DFT results

Compound & Symmetry & Method & Calculated E_gap [eV] \\
\hline
Br₆CaNa₂Pb & R3, #146 & HSE06 & 4.82 \\
SrC₄O₄·3H₂O & P1̄, #2 & HSE06 & 3.87 \\
Cu₆TaZr₂ & P6/mmm, #191 & r2SCAN & 0.00 \\
NpO₄Rb₃ & P2/c, #13 & r²SCAN+U & 1.76 \\